{"compound": "the gas-phase protolysis TiI4 + HCl → TiClI3 + HI", "method": "transition-state theory with Eckart tunneling on CCSD(T)//ωB97X-D3(BJ)", "remark": "the same calculation in ωB97M-V missed its lab check on rates; its basis overbinds saddles with such heavy atoms, so the barrier is probably too low", "log10 of the high-pressure-limit rate constant (cm³ molecule⁻¹ s⁻¹) at 100 °C": -21.0, "log10 of the high-pressure-limit rate constant (cm³ molecule⁻¹ s⁻¹) at 200 °C": -19.0, "log10 of the high-pressure-limit rate constant (cm³ molecule⁻¹ s⁻¹) at 300 °C": -17.7, "log10 of the high-pressure-limit rate constant (cm³ molecule⁻¹ s⁻¹) at 400 °C": -16.8}
{"compound": "the gas-phase abstraction SiCl4 + H → SiCl3 + HCl", "method": "transition-state theory with Eckart tunneling on CCSD(T)//ωB97X-D3(BJ)", "remark": "this method's rates of abstraction were about tenfold off measurements", "log10 of the high-pressure-limit rate constant (cm³ molecule⁻¹ s⁻¹) at 100 °C": -22.2, "log10 of the high-pressure-limit rate constant (cm³ molecule⁻¹ s⁻¹) at 200 °C": -19.6, "log10 of the high-pressure-limit rate constant (cm³ molecule⁻¹ s⁻¹) at 300 °C": -17.9, "log10 of the high-pressure-limit rate constant (cm³ molecule⁻¹ s⁻¹) at 400 °C": -16.7}
{"compound": "the gas-phase reaction Si(CH3)3(NHSi(CH3)3) + C6H5OH → Si(CH3)3(OC6H5) + Si(CH3)3(NH2)", "system": "second reactant: a molecular model of a phenolic hydroxyl; surface modeled: an oxidised carbon mask, or a resist", "method": "transition-state theory with Eckart tunneling on r²SCAN-D4//ωB97X-D3(BJ)", "remark": "not checked against measurements; part of the path wasn't followed, so the barrier may be higher", "log10 of the high-pressure-limit rate constant (cm³ molecule⁻¹ s⁻¹) at 100 °C": -27.0, "log10 of the high-pressure-limit rate constant (cm³ molecule⁻¹ s⁻¹) at 200 °C": -24.9, "log10 of the high-pressure-limit rate constant (cm³ molecule⁻¹ s⁻¹) at 300 °C": -23.4, "log10 of the high-pressure-limit rate constant (cm³ molecule⁻¹ s⁻¹) at 400 °C": -22.4}
{"compound": "the gas-phase oxidative addition Rh(C2H4)(acac) + Si2H6 → Rh(C2H4)(SiH3)2(acac)", "system": "acac: acetylacetonate", "method": "transition-state theory with Eckart tunneling on r²SCAN-D4//ωB97X-D3(BJ)", "remark": "the same calculation in ωB97M-V missed its lab check on rates; in ωB97M-V at 300 °C it's limited by collisions, so only an upper bound; overstated, as the saddle lies below the reactants; may be far slower at low pressure", "log10 of the high-pressure-limit rate constant (cm³ molecule⁻¹ s⁻¹) at 100 °C": -9.5, "log10 of the high-pressure-limit rate constant (cm³ molecule⁻¹ s⁻¹) at 200 °C": -9.4, "log10 of the high-pressure-limit rate constant (cm³ molecule⁻¹ s⁻¹) at 300 °C": -9.4, "log10 of the high-pressure-limit rate constant (cm³ molecule⁻¹ s⁻¹) at 400 °C": -9.4}
{"compound": "gas-phase reaction CoCp(CO) + Si(CH3)(OSiH3)3 → Co(Si(OSiH3)3)(CH3)Cp(CO)", "system": "second reactant: a molecular model of a methyl; surface modeled: a low-k organosilicate", "method": "transition-state theory with Eckart tunneling on PBE0-D3(BJ)//ωB97X-D3(BJ)", "remark": "not checked against measurements; another of the model's groups binds in the highest saddle, which may lie too low; needs a change of spin, so may be far slower; a path in another spin may be far faster", "log10 of the high-pressure-limit rate constant (cm³ molecule⁻¹ s⁻¹) for the singlet pathway at 100 °C": -27.2, "log10 of the high-pressure-limit rate constant (cm³ molecule⁻¹ s⁻¹) for the singlet pathway at 200 °C": -25.2, "log10 of the high-pressure-limit rate constant (cm³ molecule⁻¹ s⁻¹) for the singlet pathway at 300 °C": -23.9, "log10 of the high-pressure-limit rate constant (cm³ molecule⁻¹ s⁻¹) for the singlet pathway at 400 °C": -22.9}
{"compound": "formation of Ru(CH2CHCHCH2)(SiH3)2(CO)2 from Ru(CH2CHCHCH2)(CO)2 and Si2H6 by gas-phase oxidative addition", "method": "transition-state theory with Eckart tunneling on PW6B95-D3(BJ)//ωB97X-D3(BJ)", "remark": "the same calculation in ωB97M-V missed its lab check on rates; overstated, as the saddle lies below the reactants; may be far slower at low pressure", "log10 of the high-pressure-limit rate constant (cm³ molecule⁻¹ s⁻¹) at 100 °C": -12.1, "log10 of the high-pressure-limit rate constant (cm³ molecule⁻¹ s⁻¹) at 200 °C": -12.8, "log10 of the high-pressure-limit rate constant (cm³ molecule⁻¹ s⁻¹) at 300 °C": -13.2, "log10 of the high-pressure-limit rate constant (cm³ molecule⁻¹ s⁻¹) at 400 °C": -13.5}
{"compound": "gas-phase reaction Ru(C2H5)Cp(CO) + cyclo[NHSiH2NHSiH2] → RuH(cyclo[NSiH2NHSiH2])(C2H5)Cp(CO)", "system": "second reactant: a molecular model of a silazane ring of two Si; surface modeled: silicon nitride", "method": "transition-state theory with Eckart tunneling on ωB97M-V//ωB97X-D3(BJ)", "remark": "not checked against measurements; a structure keeps a stray imaginary mode", "log10 of the high-pressure-limit rate constant (cm³ molecule⁻¹ s⁻¹) at 100 °C": -26.3, "log10 of the high-pressure-limit rate constant (cm³ molecule⁻¹ s⁻¹) at 200 °C": -24.0, "log10 of the high-pressure-limit rate constant (cm³ molecule⁻¹ s⁻¹) at 300 °C": -22.5, "log10 of the high-pressure-limit rate constant (cm³ molecule⁻¹ s⁻¹) at 400 °C": -21.4}
{"compound": "gas-phase ligand exchange MoO2(acac)2 + Si2H6 → MoH(O)2(acac) + CH3C(O)CHC(CH3)OSiH2SiH3", "system": "acac: acetylacetonate", "method": "transition-state theory with Eckart tunneling on PBE0-D3(BJ)//ωB97X-D3(BJ)", "remark": "not checked against measurements; part of the path wasn't followed, so the barrier may be higher", "log10 of the high-pressure-limit rate constant (cm³ molecule⁻¹ s⁻¹) at 100 °C": -33.1, "log10 of the high-pressure-limit rate constant (cm³ molecule⁻¹ s⁻¹) at 200 °C": -29.3, "log10 of the high-pressure-limit rate constant (cm³ molecule⁻¹ s⁻¹) at 300 °C": -26.8, "log10 of the high-pressure-limit rate constant (cm³ molecule⁻¹ s⁻¹) at 400 °C": -25.0}
{"compound": "protonolysis reaction NbF5(g) + N2H4(g) → Nb(NH2NH)F4(g) + HF(g)", "method": "transition-state theory with Eckart tunneling on r²SCAN-D4//ωB97X-D3(BJ)", "remark": "the same calculation in ωB97M-V missed its lab check on rates; the pair may be trapped as a complex", "log10 of the high-pressure-limit rate constant (cm³ molecule⁻¹ s⁻¹) at 100 °C": -15.7, "log10 of the high-pressure-limit rate constant (cm³ molecule⁻¹ s⁻¹) at 200 °C": -15.5, "log10 of the high-pressure-limit rate constant (cm³ molecule⁻¹ s⁻¹) at 300 °C": -15.3, "log10 of the high-pressure-limit rate constant (cm³ molecule⁻¹ s⁻¹) at 400 °C": -15.2}
{"compound": "the gas-phase protolysis SiCl4 + HN(CH3)2 → SiCl3N(CH3)2 + HCl", "method": "transition-state theory with Eckart tunneling on CCSD(T)//ωB97X-D3(BJ)", "remark": "the same calculation in ωB97M-V missed its lab check on rates", "log10 of the high-pressure-limit rate constant (cm³ molecule⁻¹ s⁻¹) at 100 °C": -19.8, "log10 of the high-pressure-limit rate constant (cm³ molecule⁻¹ s⁻¹) at 200 °C": -18.7, "log10 of the high-pressure-limit rate constant (cm³ molecule⁻¹ s⁻¹) at 300 °C": -18.0, "log10 of the high-pressure-limit rate constant (cm³ molecule⁻¹ s⁻¹) at 400 °C": -17.4}
{"compound": "formation of IrH(NH2)Cl3 from IrCl3 and NH3 by gas-phase oxidative addition", "method": "transition-state theory with Eckart tunneling on PW6B95-D3(BJ)//ωB97X-D3(BJ)", "remark": "the same calculation in ωB97M-V missed its lab check on rates; needs a change of spin, so may be far slower; may be far slower at low pressure; the pair may be trapped as a complex; strong spin-orbit coupling is left out", "log10 of the high-pressure-limit rate constant (cm³ molecule⁻¹ s⁻¹) for the triplet pathway at 100 °C": -13.5, "log10 of the high-pressure-limit rate constant (cm³ molecule⁻¹ s⁻¹) for the triplet pathway at 200 °C": -13.5, "log10 of the high-pressure-limit rate constant (cm³ molecule⁻¹ s⁻¹) for the triplet pathway at 300 °C": -13.5, "log10 of the high-pressure-limit rate constant (cm³ molecule⁻¹ s⁻¹) for the triplet pathway at 400 °C": -13.4}
{"compound": "the gas-phase abstraction Al(CH3CH(CH3)O)(CH3)2 + CH3 → Al(CH3CH(CH3)O)(CH2)(CH3) + CH4", "method": "transition-state theory with Eckart tunneling on ωB97M-V//ωB97X-D3(BJ)", "log10 of the high-pressure-limit rate constant (cm³ molecule⁻¹ s⁻¹) at 100 °C": -19.7, "log10 of the high-pressure-limit rate constant (cm³ molecule⁻¹ s⁻¹) at 200 °C": -18.6, "log10 of the high-pressure-limit rate constant (cm³ molecule⁻¹ s⁻¹) at 300 °C": -17.8, "log10 of the high-pressure-limit rate constant (cm³ molecule⁻¹ s⁻¹) at 400 °C": -17.1}